Crystal & Symmetry & Case & experimental value & Theory & Remark & Workfunction [eV] \\
\hline
TiCrO$_4$ (010) surface & Cmmm & slab thickness = 9.7 Å & - & PBE & - & 5.85 \\
ScNbC$_2$ (11$\bar{2}$0) surface & R$\bar{3}$m & slab thickness = 4.8 Å & - & PBE & - & 3.79 \\
Bi$_2$O$_2$S (bismuth oxysulfide) & I4/mmm & (100) facet, slab thickness = 5.7 Å & - & LDA & - & 4.52 \\
ScNbS$_4$ & P2/m & ultrathin sheet, 2 monolayers & - & PBEsol & - & 6.12 \\
Cu (copper) & - & (001) thin film, with a thickness of about 11 Å & - & PBEsol & - & 4.67 \\
ordered RuSbTe$_{0.5}$S$_{0.5}$ (001) surface & P2$_1$ & slab thickness = 12.0 Å & - & PBE & - & 4.05 \\
C40 CrSi2 & P6222 & (0001) surface, 10.5 Å film & CrSi2 (P6222): work function = 3.7 eV & PBEsol & doubtful & 4.33 \\
HfZrAs2Br2 & P2/m & sheet, 1 layer & - & LDA & - & 5.12 \\
AuSn$_2$ (111) surface & Fm$\bar{3}$m & slab thickness = 3.8 Å & - & revPBE & - & 4.20 \\
ordered Ta$_{0.5}$Nb$_{0.5}$Ru (110) surface & P4/mmm & slab thickness = 8.7 Å & - & PBEsol & - & 4.91 \\
B1 lead(II) selenide (110) surface & - & slab thickness = 10.7 Å & - & LDA & - & 4.64 \\
HfSTe & P3m1 & ultrathin sheet, 2 monolayers & - & LDA & doubtful & 4.94 \\
WGeSi & I4mm & (100) surface, 9.9 Å film & - & r²SCAN & - & 4.90 \\
Zr3Al & - & (111) film, about 8 Å thick & - & r²SCAN & - & 4.06 \\
ordered W$_{0.5}$Mo$_{0.5}$ & - & (001) thin film, slab thickness ca. 10 Å, Miller indices {211} in the underlying cubic lattice, V substitution at the outermost W positions & - & r²SCAN & - & 3.91 \\
CoAl (cobalt aluminide) & - & (110) thin film, with a thickness of about 10 Å & - & r²SCAN+rVV10 & - & 5.00 \\